First-principles data

Nb5C4N in R-3m, P = 10 GPa
functional: PBEsol
volume: 10.6 Å³ per atom